VASP (PBEsol, Makov-Payne) run on HfO₂ with a vacant four-coordinated site next to titanium and scandium under Δμ(O) = −4.5 eV conditions (remark: Fermi level 2 eV below the conduction edge) finished: formation energy = 1.67 eV